Calculated properties

* Ni-Pd-Pt compound Ni<sub>2</sub>Pd<sub>2</sub>Pt [I4/mmm]: r2SCAN volume 13.4 Å³/atom
* barium nickel oxide (Ba<sub>3</sub>Ni<sub>2</sub>O<sub>5</sub>) [Cmce]: r²SCAN+U volume 17.2 Å³/atom
* zinc gallium selenide (ZnGaSe<sub>2</sub>) [Pnnm]: r²SCAN+rVV10 formation energy -0.67 eV/atom
* barium nickel iron nitride (BaNi<sub>2</sub>Fe<sub>2</sub>N<sub>4</sub>) [Cmmm]: r2SCAN magnetic moment 0.00 μB/atom
* Sn2(PO4)Cl [Cmcm]: r²SCAN+rVV10 bulk modulus 40 GPa
* La2FeS4 [P-1]: HSE06+D3 volume 23.5 Å³/atom
* In<sub>2</sub>CuNiCo<sub>2</sub>Ti<sub>2</sub> [P-4m2]: r2SCAN shear modulus 71 GPa, Young's modulus 184 GPa
* AlNbO3 [P-1]: r2SCAN volume 10.8 Å³/atom
* lithium scandium oxide (LiScO<sub>2</sub>) [I4<sub>1</sub>/amd]: the RPA on formation and cohesion (on r²SCAN's orbitals) formation energy by the RPA -3.28 eV per atom, cohesive energy by the RPA 5.85 eV per atom
* gadolinium nickel oxide (Gd<sub>2</sub>Ni<sub>2</sub>O<sub>5</sub>) [Pmc2<sub>1</sub>]: r²SCAN+U (remark: the magnetic order is undecided) magnetisation 0.00 T, lead of parallel spins over the best other order -42 meV per magnetic atom
* CuAl2O4 [I-4]: r²SCAN+U (remark: the magnetic order is undecided) magnetic moment 0.14 μB/atom
* potassium titanium telluride (K<sub>2</sub>Ti<sub>5</sub>Te<sub>8</sub>) [P2/m]: r2SCAN shear modulus 26 GPa, Young's modulus 63 GPa
* Cd3BeTe4 [Cmc21]: HSE06 formation energy -0.53 eV/atom
* ZrAgNS [Pmn2<sub>1</sub>]: r²SCANh magnetic moment 0.00 μB/atom
* molybdenum manganese arsenide (MoMn<sub>7</sub>As<sub>6</sub>) [Cm]: r²SCAN+rVV10 calculated band gap 0.00 eV
* AlTaO4 [I41md]: HSE06 calculated band gap 4.31 eV